r2SCAN meta-GGA run on Au₂Pd₅V (Pbam, #55) finished: magnitude of the spin contribution to the vanadium magnetic moment in the presence of SOC = 1.88 Bohr magnetons, total spin mag. moment incl. SO coupling = 2.04 μB per formula unit
r2SCAN meta-GGA run on Ir₂RhFe (I4̄m2, #119) finished: magnitude of the spin contribution to the iron magnetic moment in the presence of SOC = 3.22 Bohr magnetons
r2SCAN+U run on Ti₃Co₂P₆TeO₂₄ (R3, #146) finished: magnitude of the spin contribution to the cobalt magnetic moment in the presence of SOC = 2.56 Bohr magnetons, total spin mag. moment incl. SO coupling = 4.00 μB per formula unit
r2SCAN meta-GGA run on Au₃Pd₆Ni₂ (P1̄, #2) finished: magnitude of the spin contribution to the nickel magnetic moment in the presence of SOC = 1.15 Bohr magnetons, magnitude of the spin contribution to the palladium magnetic moment in the presence of SOC = 0.15 Bohr magnetons, total spin mag. moment incl. SO coupling = 3.07 μB per formula unit
r2SCAN meta-GGA run on Pt₆CoMo (C2/m, #12) finished: magnitude of the spin contribution to the molybdenum magnetic moment in the presence of SOC = 0.14 Bohr magnetons, magnitude of the spin contribution to the cobalt magnetic moment in the presence of SOC = 2.25 Bohr magnetons, total spin mag. moment incl. SO coupling = 2.34 μB per formula unit
r2SCAN meta-GGA run on PtCuLi₂O₄ (P2/m, #10) finished: magnitude of the spin contribution to the copper magnetic moment in the presence of SOC = 0.63 Bohr magnetons
r2SCAN meta-GGA run on AgMnIrO6 (P-31c) finished: magnitude of the spin contribution to the manganese magnetic moment in the presence of SOC = 2.39 Bohr magnetons, magnitude of the spin contribution to the iridium magnetic moment in the presence of SOC = 0.59 Bohr magnetons, total spin mag. moment incl. SO coupling = 1.22 μB per formula unit
r2SCAN meta-GGA run on CoSr₂SbN (P4/mmm, #123) finished: magnitude of the spin contribution to the cobalt magnetic moment in the presence of SOC = 1.68 Bohr magnetons
r2SCAN meta-GGA run on Pa₂ThO₆ (P3̄m1, #164) finished: magnitude of the spin contribution to the protactinium magnetic moment in the presence of SOC = 0.48 Bohr magnetons, total spin mag. moment incl. SO coupling = 1.45 μB per formula unit
r2SCAN meta-GGA run on PbAgNa₂F₈ (Cmmm, #65) finished: magnitude of the spin contribution to the silver magnetic moment in the presence of SOC = 0.53 Bohr magnetons
r2SCAN+rVV10 run on SnNpCl₅ (P2₁/m, #11) finished: magnitude of the spin contribution to the neptunium magnetic moment in the presence of SOC = 3.49 Bohr magnetons
r2SCAN+rVV10 run on PuCsH₂Cl₈ (P1̄, #2) finished: magnitude of the spin contribution to the plutonium magnetic moment in the presence of SOC = 2.94 Bohr magnetons
r2SCAN meta-GGA run on Au₂Pd₃V₂ (P1̄, #2) finished: magnitude of the spin contribution to the vanadium magnetic moment in the presence of SOC = 1.72 Bohr magnetons
r2SCAN+U run on UFrF₆ (R3̄, #148) finished: magnitude of the spin contribution to the uranium magnetic moment in the presence of SOC = 0.82 Bohr magnetons, total spin mag. moment incl. SO coupling = 0.94 μB per formula unit
r2SCAN meta-GGA run on GaWCo₂ (P4/mmm, #123) finished: magnitude of the spin contribution to the cobalt magnetic moment in the presence of SOC = 1.24 Bohr magnetons
r2SCAN+rVV10 run on CsAgPuBr5 (C2/c) finished: magnitude of the spin contribution to the plutonium magnetic moment in the presence of SOC = 4.62 Bohr magnetons, total spin mag. moment incl. SO coupling = 4.85 μB per formula unit